Computed values

Task: estimate the B3LYP result for rock-salt LaP (Fm-3m).
Answer: theoretical smallest valence-to-conduction band separation at the same k-point 1.14 eV

Q: What does r²SCAN0 give for triphylite (LiFePO$_4$)?
A: The theoretical smallest valence-to-conduction band separation at the same k-point is 5.43 eV.